Computed values

crystal, symmetry, method, hole mass (at 21° from a) [m_e], hole mass (along b) [m_e], hole mass (at 21° from the normal to the ab plane) [m_e]
K4ReO4, "C2/m, monoclinic", DFT-r2SCAN, 19, 19, 37